Computed values

Calculations on Sc$_3$InS$_6$ (I4$_1$/amd) with r2SCAN+rVV10 yield a formation energy per atom of -1.84 eV/atom.